First-principles data

Q: What does PET-OMat-S (machine-learned potential) give for HfZrCu2Si4 (P4mm) (-1% biaxial strain in the (001) plane)?
A: The cell volume per atom is 15 Å³/atom.

Task: estimate the PET-OMat-S (machine-learned potential) result for RuCo2Ni (P-6m2, #187).
Answer: incompressibility 196 GPa